{"formula": "TiVGa5", "sg": "Pmc21", "case": "biaxially strained by -1% in the (010) plane", "xc": "r²SCAN", "V/N [Å³/atom]": 15}
{"formula": "CdMg3S2Se2", "sg": "Cmm2", "case": "biaxially strained by +1.5% in the (001) plane, cell otherwise fixed", "xc": "HSE06@PBE", "computed smallest direct gap [eV]": 3.038}